First-principles data

* YScAsTe (R3m, no. 160): r2SCAN+D3(BJ)-ATM density of states N(E) averaged over approximately E$_{F}$ ± 0.2 eV 0.522 states/eV per atom, mean Fermi velocity ⟨v$_{F}$⟩ 3.649 10⁵ m/s
* V$_{2}$Sn$_{2}$S$_{3}$Se$_{5}$ (Cm, no. 8), two-dimensional structure, 2 layers thick: rVV10 density of states N(E) averaged over approximately E$_{F}$ ± 0.2 eV 0.455 states/eV per atom, spin polarization near the Fermi level -3.27 %, maximum site-projected spin moment 0.381 Bohr magnetons
* La3MnGaSe7 (P63), Te substituting for Se (site 2 of 3), 1 in 28: PET-OMat-S (machine-learned potential) (remark: not the ground state) substitutional energy 0.79 eV
* layered LiMoO$_{2}$ (R$\bar{3}$m, no. 166): GGA-PBEsol volume 8.8 Å³/atom
* SrRuGe$_{3}$(11$\bar{2}$0) slab (P6$_{3}$/mmc, no. 194), slab thickness = 12.3 Å: r2SCAN+SOC density of states N(E) averaged over approximately E$_{F}$ ± 0.4 eV 0.446 states/eV per atom
* Ca$_{2}$Fe$_{2}$Ge$_{2}$N(010) slab (C2/m, no. 12), slab thickness = 7.9 Å: WC (remark: doubtful: it includes the strain energy of another functional's geometry) surface formation energy 1.75 J/m2
* Mg$_{3}$Cd$_{4}$S$_{6}$Se (Cm, no. 8), neutral antisite Cd on the Mg sublattice (CdMg) (site 2 of 3), supercell of 28 atoms: DD-r2SCANH calculated maximum gap around the Fermi energy 3.077 eV, calculated energy of the lowest unoccupied state relative to the highest occupied state 3.077 eV
* CrAg$_{3}$S$_{4}$ (I$\bar{4}$2m, no. 121), Sb atom occupying a S lattice site (SbS), 1 out of 16: vdW-DF-C09 density of states N(E) averaged over approximately E$_{F}$ ± 0.4 eV 0.381 states/eV per atom, spin polarization near the Fermi level 48.86 %, total spin magnetic moment of the cell 4.104 Bohr magnetons, maximum site-projected spin moment 1.455 Bohr magnetons